Computed values

formula	space group	case	functional	remark	result	experimental value
the reaction Me-amd* → CH3NC(CH3)NCH2* + H* on Ru(0001)	-	Me-amd: N,N'-dimethylacetamidinate	optB88-vdW//rev-vdW-DF2	the same calculation in rev-vdW-DF2 missed its lab check	forward barrier E_a,fwd, referenced to the adsorbed reactant 0.54 eV	-
gas-phase EI fragmentation NbOF2 + e⁻ → [NbOF]⁺ + F + 2e⁻	-	-	ωB97M-V//ωB97X-D3(BJ)	not checked against measurements	thermochemical threshold at 0 K 14.28 eV	-
Si/Ti-terminated (131) surface of C54-type TiSi2 with an adsorbed NH3 layer (lattice constants a < b < c)	-	cell cross-section 1.11 nm^2	harmonic free energies on rev-vdW-DF2	not checked against measurements; rough, and ignores reactions	equilibrium coverage at 200 °C and 10 Pa NH3 0.9 per nm²; equilibrium coverage at 300 °C and 10 Pa NH3 0.9 per nm²; equilibrium coverage at 400 °C and 10 Pa NH3 0.0 per nm²	-
(001)-oriented tetragonal SrTiO3 with a clean TiO2-terminated surface	-	etch step *OH + *OH → *O + H2O(g) (H2O forming from OH and a neighbouring OH; once the site has reacted with 2 HF), 1.21 nm^2 surface supercell	transition-state theory on RPBE//r2SCAN+rVV10	not checked against measurements; the initial surface may have a lower form; the products lie above the transition state	decimal logarithm of the rate constant for surmounting the barrier (s⁻¹) at T = 25 °C 1.0; decimal logarithm of the rate constant for surmounting the barrier (s⁻¹) at T = 250 °C 6.1; decimal logarithm of the rate constant for surmounting the barrier (s⁻¹) at T = 600 °C 8.7	-
electron-induced ion-pair dissociation of gaseous GeF3(NH2) into NH2⁺ and GeF3⁻	-	-	ωB97M-V//ωB97X-D3(BJ)	not checked against measurements	thermochemical threshold at 0 K 11.12 eV	-
gas-phase DI process e⁻ + Ru(C4H6)(CO) → 2e⁻ + Ru(C4H6)⁺ + CO	-	ligand: butadiene	PBE0-D3(BJ)//ωB97X-D3(BJ)	not checked against measurements	thermochemical threshold at 0 K 8.73 eV	-
loss of Cl⁻ from AuCl3 on gas-phase electron attachment to leave neutral AuCl2	-	-	PBE0-D3(BJ)//ωB97X-D3(BJ)	not checked against measurements	thermochemical threshold at 0 K -2.26 eV	-
Bi3 cluster on H-terminated Si(111) (one H per top Si atom)	-	best structure from the search, no reaction with the substrate	DFT-PBEsol	the same calculation in r2SCAN+rVV10 missed its lab check; rests on an intact structure that is metastable against reacting with the surface	energy gain per atom on clustering of isolated adatoms (positive if clustering is favorable) 1.78 eV; E_(N−1) + E_1 − E_N (adsorbed clusters and isolated adatom) 2.45 eV	-
Pt3Ga7	Im-3m, no. 229	at the r2SCAN equilibrium geometry	r2SCAN + SOC + Boltzmann transport with a constant mean free path	the same calculation in r2SCAN missed its lab check; the mean Hall coefficient's sign depends on the scattering that is assumed	apparent carrier concentration from the magnitude of the mean Hall coefficient at 295 K 2.42 ×10²² cm⁻³; carrier Hall mobility normalised to a mean free path of 1 nm at 295 K 1.41 cm²/Vs	-
single gas-phase pair of neutral Nb and Cs atoms	-	lowest-lying state found, unrestricted orbitals	scalar-relativistic PBE0	unlike r2SCAN's	net number of unpaired spins at a separation of 2.2 Å 4	-
indium gallium zinc oxide (ZnInGaO4)	R3m, no. 160	La substitutional on Ga	DFT-HSE06	less sure for a partly filled d or f shell; the host's gap may be too narrow	transition level ε(0/1+) measured from the VBM 0.29 eV; transition level ε(0/1+) measured down from the CBM 2.75 eV	-
sapphire (alumina)	-	Re substitutional on Al	DFT-HSE06	the carriers may be the host's own; a charge may not be stable	most positive stable charge state 4 e	-
CH2OH(ads) → CHOH(ads) + H(ads) on the Ir(111) surface	-	-	harmonic transition-state theory on r2SCAN+rVV10//rev-vdW-DF2	the same calculation in rev-vdW-DF2 missed its lab check on barriers	base-10 logarithm of the forward reaction rate constant in s⁻¹ at 200 °C 10.2; base-10 logarithm of the forward reaction rate constant in s⁻¹ at 300 °C 10.7; base-10 logarithm of the forward reaction rate constant in s⁻¹ at 400 °C 11.0; log10(k_rev/s⁻¹) at 300 °C, per site at unit coverages 5.8	-
CH2CN* + O* → CHCN* + OH* step on the (110) surface of Mo	-	-	rev-vdW-DF2	this method missed its lab check	activation barrier with respect to the separately adsorbed reactants 1.66 eV	-
gaseous MoCl5(NHMe2)	-	-	ωB97M-V//PBE0-D3(BJ)	-	ground-state 2S+1 2	-
gaseous Mg(NEt2)(OH)	-	name: (diethylamido)(hydroxo)magnesium	ωB97M-V//ωB97X-D3(BJ)	-	Mg 3s character of the excess-electron orbital in the relaxed anion 53 %; fraction of the relaxed anion's excess-electron orbital outside the occupied free-atom shells 35 %; √⟨r²⟩ of the excess-electron orbital at the anion's equilibrium structure 2.7 Å	-
SiCl3 adsorbed on the Si-terminated (10-11) surface of hexagonal MoSi2	-	-	rev-vdW-DF2	this method missed its lab check	E_f [HCl(g)/SiH4(g)/H2(g) reference] -3.07 eV	-
a-In–Ga–Zn–O with cation ratio In:Ga:Zn = 1:3:2	-	Ga atom (bonded to 4 O; 3.96 Å from the defect) at interstitial H (charge -1; as a hydroxyl; nearest metals Ga at 2.3 Å, Zn at 2.6 Å, Ga at 2.7 Å, Zn at 2.9 Å and Zn at 3.3 Å)	DFT-r2SCAN	not checked against measurements; a learned potential made the glass; metals trap two of the electrons, and in HSE06 such forms are almost never as stable as charge +1; without the cell's charged background, about 0.2 eV higher per unit of positive charge; with the core hole its sign may differ	initial-state Ga 1s binding energy relative to the average for gallium in the defect-free film -0.39 eV; initial-state contribution to the Ga 1s binding energy shift, referenced to the same atom with no defect present -0.34 eV	-
zirconium disilicide (ZrSi2)	Cmcm, no. 63	(011) slab, outer planes as cut: Si/Si/Zr/Si2 at depths of 0.0/0.4/0.6/1.1 Å, axes: 3.7 × 14.8 × 3.7 Å	optB88-vdW//rev-vdW-DF2	not checked against measurements; the surface reconstructs far from this termination	work function Φ 4.51 eV	ZrSi2 (Cmcm): work function 3.95 eV
the product complex of the gas-phase ligand exchange InF3 + AlI3 → InF2I + AlFI2	-	singlet	ωB97X-D3(BJ)	-	scissile In–F bond distance 4.22 Å; In-F Mayer bond order (bond broken by the reaction) 0.00; scissile Al–I bond distance 5.05 Å; Al-I Mayer bond order (bond broken by the reaction) 0.00; r(In–I) for the bond made in the reaction 2.57 Å; In-I Mayer bond order (bond formed by the reaction) 1.16	-
Cu2O(100) with a bridging OH density of 5.6 nm⁻², as a model of the native oxide on Cu	-	aniline adsorbed, A = 1.43 nm², P = 10 Pa	transition-state theory on r2SCAN+rVV10	not checked against measurements	log10 θ_mol,eq (fractional, non-reactive) at 250 °C -5.3	-
gas-phase reaction GeH3Ph → GeH3 + Ph	-	-	CCSD(T)//PBE0-D3(BJ)	not checked against measurements	BDE at 298 K 367.2 kJ mol⁻¹	-
Cl-substituted hydroxylated hexagonal La2O3(0001) (rearranged OH termination, 0.8 OH replaced per nm²)	-	1.20 nm^2 surface supercell	r2SCAN+rVV10	from a provisional projection	average Cl–La ICOHP of added Cl bonded to 3 La -1.71 eV; average Cl–La ICOBI of added Cl atoms coordinated to 3 La 0.27	-
amorphous In-Ga mixed oxide with a molar In-to-Ga ratio of 3:1	-	O atom (bonded to 3 In and 1 Ga; 2.61 Å from the defect) at an O vacancy holding one H (charge +1; as H on metal; the missing O was bonded to 1 In and 2 Ga; nearest metals Ga at 2.1 Å, In at 2.3 Å, Ga at 2.7 Å, Ga at 3.3 Å and In at 3.5 Å)	HSE06 on r2SCAN geometries	such values missed their lab check; a learned potential made the glass	NQCC C_Q for ¹⁷O 3.20 MHz	-
BaPtSi	P213	r2SCAN structure	HSE06 + Boltzmann transport with a constant mean free path	the same calculation in r2SCAN missed its lab check	low-field ordinary Hall constant at 295 K (positive if hole-like) 14.2 ×10⁻¹⁰ m³/C	-
amorphous SiO2 (low density)	-	one CH4 molecule, in the ring of 8 Si and 8 O forming one cell's limiting constriction, whose centre lies 2.62 Å from the nearest atom of the undistorted network, shortest contact 2.31 Å for H···O	rev-vdW-DF2 on r2SCAN+rVV10 geometries	not checked against measurements; the glass is a bond-switching model	gas permeation barrier, taken as the maximum insertion energy along the easiest path through the glass with respect to the free gas 0.19 eV; migration energy E_m (deepest site to the peak of the lowest-barrier path across the glass) 0.52 eV	-
unsupported (110) nanosheet comprising 8 cationic layers of orthorhombic Pca21-ZrO2	-	polar axis ∥ c, 1 O removed and 1 NH put in instead at each surface of a 37 Å² cell	r2SCAN+rVV10	not checked against measurements	film-center polar displacement along the bulk polar direction divided by the bulk polar displacement 97 %; size of the in-plane polar shift between the cation and anion sublattices in the middle of the film 0.280 Å; mid-film cation–anion polar displacement (out-of-plane magnitude) 0.000 Å	-
a-In–Ga–Zn–O with cation ratio In:Ga:Zn = 1:1:4	-	O atom (bonded to 1 In and 2 Ga; 2.80 Å from the defect) at an O vacancy holding one H (charge -1; as H on metal; the missing O was bonded to 1 In, 1 Ga and 1 Zn; nearest metals Ga at 2.0 Å, In at 2.1 Å, Zn at 2.4 Å, In at 3.2 Å and Zn at 3.5 Å)	DFT-r2SCAN	not checked against measurements; a learned potential made the glass; it may ionize in a larger cell; metals trap two of the electrons, and in HSE06 such forms are almost never as stable as charge +1; without the cell's charged background, about 0.2 eV higher per unit of positive charge; with the core hole its sign may differ	initial-state O 1s binding energy relative to the average for oxygen in the defect-free film 0.34 eV; initial-state contribution to the O 1s binding energy shift, referenced to the same atom with no defect present 0.08 eV	-
amorphous form of In2O3	-	O atom (bonded to 4 In; 3.18 Å from the defect) at an O vacancy (charge 0; the missing O was bonded to 3 In; nearest metals In at 1.5 Å, In at 2.0 Å, In at 2.3 Å, In at 3.4 Å and In at 3.6 Å)	DFT-r2SCAN	not checked against measurements; a learned potential made the glass; it may ionize in a larger cell; with the core hole its sign may differ	initial-state O 1s binding energy relative to the average for oxygen in the defect-free film 0.65 eV; initial-state contribution to the O 1s binding energy shift, referenced to the same atom with no defect present 0.13 eV	-
dissociation of MoO2Cl(OH) into MoOCl(OH) and O in the gas phase	-	-	CCSD(T)//ωB97X-D3(BJ)	not checked against measurements; some of this molecule's thresholds have a large triples correction	energy required to break the bond at T = 0 K 6.37 eV	-
In(NH2)2⁺ + NH2 dissociation channel of isolated In(NH2)3⁺	-	-	ωB97M-V//ωB97X-D3(BJ)	not checked against measurements	E_diss at 0 K 1.29 eV	-
Bi single atom on a free-standing 1H-TaS2 monolayer with a single O-for-S substitution in the top S layer	-	-	rev-vdW-DF2	the same calculation in r2SCAN+rVV10 missed its lab check; a site away from the opening is lower	E_sheet + E_free atom − E_sheet+atom at the most stable site 2.34 eV; adsorption energy at the most stable site relative to bulk Bi, negative if more stable than the bulk 0.45 eV; ΔE_min (ref. adatom on pristine sheet) 0.03 eV	-